Q: What does DD-r²SCANH with spin-orbit coupling give for chalcopyrite ZnSiAs2 in I-42d?
A: The excess of the least direct gap over the band gap by DD-r2SCANH is 0.00 eV.

Task: estimate the DD-r²SCANH with spin-orbit coupling result for Ba6CeO8 in Fm-3m.
Answer: excess of the least direct gap over the band gap by DD-r2SCANH 0.03 eV

Q: What does DD-r²SCANH with spin-orbit coupling give for AgCuZnGeTe₄ in No. 82?
A: The excess of the least direct gap over the band gap by DD-r2SCANH is 0.03 eV.

Q: What does DD-r²SCANH with spin-orbit coupling give for Ba₂Sn₃S₈ in No. 12?
A: The excess of the least direct gap over the band gap by DD-r2SCANH is 0.21 eV.

Q: What does DD-r²SCANH with spin-orbit coupling give for MgGa₂GeN₄ in No. 121?
A: The excess of the least direct gap over the band gap by DD-r2SCANH is 0.00 eV.

Task: estimate the DD-r²SCANH with spin-orbit coupling result for M-yttrium tantalate.
Answer: excess of the least direct gap over the band gap by DD-r2SCANH 0.16 eV

Task: estimate the DD-r²SCANH with spin-orbit coupling result for Y₂ScN₃ in No. 164.
Answer: excess of the least direct gap over the band gap by DD-r2SCANH 0.59 eV

Task: estimate the DD-r²SCANH with spin-orbit coupling result for LiMgAlSe3 in P21.
Answer: excess of the least direct gap over the band gap by DD-r2SCANH 0.00 eV

Q: What does DD-r²SCANH with spin-orbit coupling give for SrCa₂Sc₆O₁₂ in No. 147?
A: The excess of the least direct gap over the band gap by DD-r2SCANH is 0.00 eV.